When the band of the Si-Cl stretch of Cl bonded to Si (mixed with the motion of the slab's own bonds; one mode per cell) at the reacting site after the step BCl3(g) → BCl2* + Cl* (at the two atoms of one dimer (bare Si and bare Si)) on otherwise H-terminated Si(001)-2×1 (2.4 nm² cell) is calculated with rev-vdW-DF2 (remark: the product may have lower forms), the harmonic normal-mode frequency is 501 cm^-1.
We ran GGA-PBEsol on the band of the scissor of OH2 bonded to Hf (3 modes per cell) on hydroxylated monoclinic HfO2(-111), with 2.3 terminal OH, 2.3 bridging OH and 2.3 H2O per nm² (1.3 nm² cell) (remark: such values missed their lab check in r2SCAN+rVV10) and found that its intensity-weighted band center in the harmonic approximation is 1604 cm^-1.